{"compound": "Ru₂Al₃", "space_group": "I4/mmm, no. 139", "system": "vacancy-mediated migration of potassium, replacing aluminum, with an aluminum-site vacancy as its partner", "method": "r²SCAN", "Bader charge on K at the saddle point [e]": 0.41, "m_K at the TS [Bohr magnetons]": 0, "relaxation volume at the saddle point [Å^3]": 6.5, "closest K-Al contact in the saddle-point configuration [Å]": 2.68, "closest K-Ru contact in the saddle-point configuration [Å]": 2.70}
{"compound": "tantalum heminitride", "space_group": "P3̄1m, no. 162", "system": "vacancy-mediated migration of potassium, replacing tantalum, with a tantalum-site vacancy as its partner", "method": "r²SCAN", "Bader charge on K at the saddle point [e]": 0.54, "m_K at the TS [Bohr magnetons]": 0, "relaxation volume at the saddle point [Å^3]": 7.2, "closest K-N contact in the saddle-point configuration [Å]": 2.32, "closest K-Ta contact in the saddle-point configuration [Å]": 2.96}
{"compound": "ditantalum carbide", "space_group": "P3̄m1, no. 164", "system": "K_Ta", "method": "r²SCAN", "QTAIM atomic charge q(K) [e]": 0.49, "μ(K) [Bohr magnetons]": 0, "trace of the relaxation volume tensor [Å^3]": 7.3, "closest K-C contact [Å]": 2.53, "closest K-Ta contact [Å]": 2.84}
{"compound": "trimolybdenum silicide", "space_group": "Pm3̄n, no. 223", "system": "vacancy-mediated migration of potassium, replacing molybdenum, with a molybdenum-site vacancy as its partner", "method": "r²SCAN", "Bader charge of K in the lowest-energy configuration [e]": 0.56, "μ(K) in the lowest-energy state [Bohr magnetons]": 0, "ground-state relaxation volume [Å^3]": 4.2, "d_min(K-Si) in the lowest-energy configuration [Å]": 2.72, "d_min(K-Mo) in the lowest-energy configuration [Å]": 2.93}
{"compound": "excess K atom in non-crystalline Hf₄₁Si₁₁N₄₈", "system": "relaxed from the largest voids, site-averaged", "method": "r²SCAN", "remark": "a learned potential made the glass", "Bader charge of K at the saddle point of the lowest-barrier hop [e]": 0.69, "Bader volume of K at the saddle point of the lowest-barrier hop [Å^3]": 16.4, "magnetic moment of K at the saddle point of the lowest-barrier hop [Bohr magnetons]": 0, "shortest interatomic distance to K at the saddle point of the minimum-barrier jump [Å]": 2.55}
{"compound": "excess K atom in non-crystalline Ti₃₅Al₁₅N₅₀", "system": "relaxed from the largest voids, site-averaged", "method": "r²SCAN", "remark": "a learned potential made the glass", "Bader charge of K at the saddle point of the lowest-barrier hop [e]": 0.66, "Bader volume of K at the saddle point of the lowest-barrier hop [Å^3]": 14.5, "magnetic moment of K at the saddle point of the lowest-barrier hop [Bohr magnetons]": 0, "shortest interatomic distance to K at the saddle point of the minimum-barrier jump [Å]": 2.45}